Simulation summary

crystal  space group  system  method  remark  principal ²⁹Si hyperfine value (smallest in size) [MHz]  principal ²⁹Si hyperfine value (middle in size) [MHz]  principal ²⁹Si hyperfine value (largest in size) [MHz]
diamond cubic elemental silicon  Fd3̄m, cubic  Siᵢ center, charge +1, spin 1/2, about C3v symmetry, nucleus: Si with 5 Si at 2.35 to 2.47 Å, 2.41 Å from the atom with the most spin, mean of 3 alike  HSE06 hybrid DFT  this charge is never the stable one; the isotropic part lacks core polarization  -38.5  -39.2  -48.6